Computed values

With vdW-DF-cx, we obtain for Cd3Mg2S4Te (R3m) a hole mass (harmonic mean over directions) of 0.458 m_e. Calculations on rhombohedral Ta₂NbC₂ (R3̄m) with PBEsol yield a lowest optical phonon at the zone centre (negative if imaginary) of 106.1 cm⁻¹, a resistivity from phonons at 300 K (in the basal plane) of 18.37 μΩ cm, a resistivity from phonons at 300 K (along c) of 10.15 μΩ cm, an electron-phonon coupling constant λ of 0.379 and an electrons' mean free path at 300 K of 9.245 nm.